Simulation summary

With SOGGA, we obtain for ZnBi2O6 in P-31m a calculated E_LUMO − E_HOMO of 0.000 eV.
Calculations on a (11-20)-oriented surface of Mn3Fe2Co2 in R3m (t_film = 6.0 Å) with GGA-PBEsol (remark: doubtful) yield a density of states N(E) averaged over approximately EF ± 0.2 eV of 1.301 states/eV per atom, an electron spin polarization in an energy window around EF of -3.43 % and a highest spin moment of any atom of 3.120 μ_B.